Simulation summary

DFT-PBEsol gives IrPtMo5Nb (space group No. 25) a B_0 of 283 GPa.
SCAN predicts that In2GaTe3 (space group P-3m1) has a density of electronic states g(E) within roughly 0.2 eV on either side of the Fermi level of 0.374 states/eV per atom.